First-principles data

According to RPBE on r²SCAN geometries, dissolved K in TiSi (Pnma) (rich limits set by the pure elements or spontaneous vacancies, ignoring other compounds) (remark: the same calculation in r2SCAN missed its lab check; this route is in doubt) has an equilibrium activation energy for diffusion by the Si vacancy mechanism, relative to its most stable site (Ti-rich limit) of 1.71 eV and an equilibrium activation energy Q for diffusion via Si vacancies in the Si-rich limit, measured from its lowest-energy site of 5.55 eV. According to PBEsol on r²SCAN geometries, dissolved Bi in NiSi (Pnma) (rich limits set by the pure elements or spontaneous vacancies, ignoring other compounds) (remark: the same calculation in r2SCAN missed its lab check) has an equilibrium activation energy for diffusion by the Si vacancy mechanism, relative to its most stable site (Ni-rich limit) of 1.79 eV and an equilibrium activation energy Q for diffusion via Si vacancies in the Si-rich limit, measured from its lowest-energy site of 2.97 eV. At the DFT-r2SCAN level, dissolved Mg in TiSi2 (Cmcm) (rich limits set by the pure elements or spontaneous vacancies, ignoring other compounds) (remark: this method missed its lab check) shows an equilibrium activation energy for diffusion by the Si vacancy mechanism, relative to its most stable site (Ti-rich limit) of 0.80 eV and an equilibrium activation energy Q for diffusion via Si vacancies in the Si-rich limit, measured from its lowest-energy site of 1.50 eV.